First-principles data

LAK on r²SCAN geometries predicts that an O atom (neighbours Zn at 1.98 Å (which has 4 O), In at 2.08 Å (4 O), Ga at 2.20 Å (4 O), In at 2.39 Å (6 O); 1.7 Å from the defect) at an O vacancy with one H 4.0 Å away (charge 0; as H on metal; the missing O was bonded to 2 In and 2 Ga; the metals nearest to the vacant site are In at 1.7 Å, Zn at 1.8 Å, Ga at 2.2 Å, Ga at 3.2 Å and Ga at 3.6 Å) in non-crystalline In–Ga–Zn oxide with [In]:[Ga]:[Zn] = 2:3:1 (remark: a learned potential made the glass; it may ionize in a larger cell; this form is never the stable one in HSE06) has a net s spin on the atom (in its PAW sphere) of 0.006 electrons and a net p spin on the atom (in its PAW sphere) of 0.095 electrons.
HSE06 on r²SCAN geometries gives an In atom (neighbours O at 2.15, 2.20, 2.20, 2.25, 2.25 and 2.26 Å; nearest metal Zn at 2.99 Å; 5.7 Å from the defect) at an O vacancy holding one H (charge 0; as H on metal; the missing O was bonded to 2 In and 1 Zn; nearest metals Zn at 1.9 Å, In at 2.1 Å, In at 2.9 Å, In at 3.2 Å and In at 3.4 Å) in amorphous In-Zn oxide (In:Zn = 1:1) (remark: a learned potential made the glass; it may ionize in a larger cell; this form is never the stable one in HSE06) a net s spin on the atom (in its PAW sphere) of 0.002 electrons, a net p spin on the atom (in its PAW sphere) of 0.000 electrons and a net d spin on the atom (in its PAW sphere) of 0.000 electrons.